1. orthorhombic titanium disilicide [Fddd], unsupported nanowire of diameter 1 nm with its axis along [001], made, axes chosen so that a < b < c, 48-atom Ti<sub>16</sub>Si<sub>32</sub> repeat unit, axial transport at 300 K: r2SCAN meta-GGA (remark: not checked against measurements; partly reconstructed from the ideal cut; magnetic here, unlike the bulk, perhaps spuriously; functionals differ widely on its moments; the k-mesh may miscount a channel) ballistic conductance G<sub>b</sub> 2.24 G₀, ballistic electrical conductance divided by cross-section area 0.221 ×10¹⁵ S/m², conductance per unit cross section relative to bulk in the ballistic limit 0.412, CRTA conductivity divided by the bulk value at identical τ 0.118, ratio of majority-spin to total ballistic conductance 56 %
2. cubic AlIr [Pm-3m], unsupported nanowire of diameter 0.81 nm with its axis along [111], made, periodic Al<sub>10</sub>Ir<sub>10</sub> cell of 20 atoms, current parallel to the wire, at 300 K: RPBE on rescaled r2SCAN geometries (remark: not checked against measurements) ballistic conductance G<sub>b</sub> with E<sub>F</sub> shifted by -0.2 eV 4.01 G₀, ballistic conductance G<sub>b</sub> with E<sub>F</sub> shifted by -0.1 eV 4.08 G₀, ballistic conductance G<sub>b</sub> with E<sub>F</sub> shifted by +0.1 eV 3.40 G₀, ballistic conductance G<sub>b</sub> with E<sub>F</sub> shifted by +0.2 eV 1.73 G₀
3. tetragonal tungsten silicide [I4/mmm], unsupported nanowire of diameter 1.06 nm with its axis along [100], made, periodic W<sub>7</sub>Si<sub>14</sub> cell of 21 atoms, current parallel to the wire, at 300 K: PBEsol + non-self-consistent spin-orbit coupling on rescaled r2SCAN geometries (remark: not checked against measurements; functionals differ widely on its moments; its moments gain little, and may vanish with more k-points) ballistic conductance G<sub>b</sub> with E<sub>F</sub> shifted by -0.2 eV 5.45 G₀, ballistic conductance G<sub>b</sub> with E<sub>F</sub> shifted by -0.1 eV 4.60 G₀, ballistic conductance G<sub>b</sub> with E<sub>F</sub> shifted by +0.1 eV 4.82 G₀, ballistic conductance G<sub>b</sub> with E<sub>F</sub> shifted by +0.2 eV 6.04 G₀
4. cubic titanium(III) nitride [Fm-3m], unsupported nanowire of diameter 0.49 nm with its axis along [110], made, periodic Ti<sub>3</sub>N<sub>3</sub> cell of 6 atoms, current parallel to the wire, at 300 K: r2SCAN meta-GGA (remark: not checked against measurements; magnetic here, unlike the bulk, perhaps spuriously) ballistic conductance G<sub>b</sub> with E<sub>F</sub> shifted by -0.2 eV 1.00 G₀, ballistic conductance G<sub>b</sub> with E<sub>F</sub> shifted by -0.1 eV 1.01 G₀, ballistic conductance G<sub>b</sub> with E<sub>F</sub> shifted by +0.1 eV 1.65 G₀, ballistic conductance G<sub>b</sub> with E<sub>F</sub> shifted by +0.2 eV 2.22 G₀
5. hexagonal elemental ruthenium [P6<sub>3</sub>/mmc], unsupported nanowire of diameter 1.22 nm with its axis along [0001], made, temperature 300 K, axial current flow, 37 atoms in the 1D unit cell: RPBE on rescaled r2SCAN geometries (remark: not checked against measurements; functionals differ widely on its moments; the k-mesh may miscount a channel) ballistic conductance G<sub>b</sub> with E<sub>F</sub> shifted by -0.2 eV 13.7 G₀, ballistic conductance G<sub>b</sub> with E<sub>F</sub> shifted by -0.1 eV 12.4 G₀, ballistic conductance G<sub>b</sub> with E<sub>F</sub> shifted by +0.1 eV 10.7 G₀, ballistic conductance G<sub>b</sub> with E<sub>F</sub> shifted by +0.2 eV 12.7 G₀
6. orthorhombic nickel monosilicide [Pnma], unsupported nanowire of diameter 0.64 nm with its axis along [100], made, periodic Ni<sub>7</sub>Si<sub>7</sub> cell of 14 atoms, current parallel to the wire, at 300 K: r2SCAN meta-GGA (remark: not checked against measurements; partly reconstructed from the ideal cut; magnetic here, unlike the bulk, perhaps spuriously; functionals differ widely on its moments; another spin state competes) ballistic conductance G<sub>b</sub> with E<sub>F</sub> shifted by -0.2 eV 1.44 G₀, ballistic conductance G<sub>b</sub> with E<sub>F</sub> shifted by -0.1 eV 1.69 G₀, ballistic conductance G<sub>b</sub> with E<sub>F</sub> shifted by +0.1 eV 1.05 G₀, ballistic conductance G<sub>b</sub> with E<sub>F</sub> shifted by +0.2 eV 1.00 G₀
7. hexagonal molybdenum monophosphide [P-6m2], unsupported nanowire of diameter 0.48 nm with its axis along [2-1-10], made, periodic Mo<sub>2</sub>P<sub>2</sub> cell of 4 atoms, current parallel to the wire, at 300 K: RPBE on rescaled r2SCAN geometries (remark: not checked against measurements) ballistic conductance G<sub>b</sub> 2.08 G₀, ballistic electrical conductance divided by cross-section area 0.894 ×10¹⁵ S/m², conductance per unit cross section relative to bulk in the ballistic limit 1.48, CRTA conductivity divided by the bulk value at identical τ 0.650
8. cubic rhodium monosilicide [P2<sub>1</sub>3], unsupported nanowire of diameter 0.44 nm with its axis along [110], made, periodic Rh<sub>4</sub>Si<sub>4</sub> cell of 8 atoms, current parallel to the wire, at 300 K: PBEsol on rescaled r2SCAN geometries (remark: not checked against measurements; partly reconstructed from the ideal cut) ballistic conductance G<sub>b</sub> with E<sub>F</sub> shifted by -0.2 eV 1.10 G₀, ballistic conductance G<sub>b</sub> with E<sub>F</sub> shifted by -0.1 eV 1.21 G₀, ballistic conductance G<sub>b</sub> with E<sub>F</sub> shifted by +0.1 eV 1.01 G₀, ballistic conductance G<sub>b</sub> with E<sub>F</sub> shifted by +0.2 eV 0.984 G₀
9. cubic rhodium aluminide [Pm-3m], unsupported nanowire of diameter 1.2 nm with its axis along [110], made, periodic Al<sub>18</sub>Rh<sub>18</sub> cell of 36 atoms, current parallel to the wire, at 300 K: PBEsol on rescaled r2SCAN geometries (remark: not checked against measurements; a slightly lower magnetic state may exist) ballistic conductance G<sub>b</sub> with E<sub>F</sub> shifted by -0.2 eV 6.27 G₀, ballistic conductance G<sub>b</sub> with E<sub>F</sub> shifted by -0.1 eV 9.45 G₀, ballistic conductance G<sub>b</sub> with E<sub>F</sub> shifted by +0.1 eV 9.66 G₀, ballistic conductance G<sub>b</sub> with E<sub>F</sub> shifted by +0.2 eV 6.73 G₀
10. Os [P63/mmc], free-standing 0.46 nm diameter [0001] nanowire, 5 atoms per repeat, 300 K, current along the wire: RPBE on rescaled r2SCAN geometries (remark: not checked against measurements; the relaxation wasn't fully converged; functionals differ widely on its moments) ballistic conductance G<sub>b</sub> with E<sub>F</sub> shifted by -0.2 eV 4.31 G₀, ballistic conductance G<sub>b</sub> with E<sub>F</sub> shifted by -0.1 eV 4.33 G₀, ballistic conductance G<sub>b</sub> with E<sub>F</sub> shifted by +0.1 eV 4.37 G₀, ballistic conductance G<sub>b</sub> with E<sub>F</sub> shifted by +0.2 eV 5.10 G₀
11. cubic copper [Fm-3m], unsupported nanowire of diameter 1.27 nm with its axis along [111], made, temperature 300 K, axial current flow, 69 atoms in the 1D unit cell: RPBE on rescaled r2SCAN geometries (remark: not checked against measurements) ballistic conductance G<sub>b</sub> with E<sub>F</sub> shifted by -0.2 eV 12.3 G₀, ballistic conductance G<sub>b</sub> with E<sub>F</sub> shifted by -0.1 eV 12.4 G₀, ballistic conductance G<sub>b</sub> with E<sub>F</sub> shifted by +0.1 eV 11.4 G₀, ballistic conductance G<sub>b</sub> with E<sub>F</sub> shifted by +0.2 eV 9.57 G₀
12. tetragonal titanium trialuminide [I4/mmm], unsupported nanowire of diameter 0.61 nm with its axis along [110], made, D022 structure, 10 atoms per repeat, as Al7Ti3, 300 K, current along the wire: RPBE on rescaled r2SCAN geometries (remark: not checked against measurements) ballistic conductance G<sub>b</sub> with E<sub>F</sub> shifted by -0.2 eV 2.01 G₀, ballistic conductance G<sub>b</sub> with E<sub>F</sub> shifted by -0.1 eV 2.17 G₀, ballistic conductance G<sub>b</sub> with E<sub>F</sub> shifted by +0.1 eV 2.86 G₀, ballistic conductance G<sub>b</sub> with E<sub>F</sub> shifted by +0.2 eV 2.55 G₀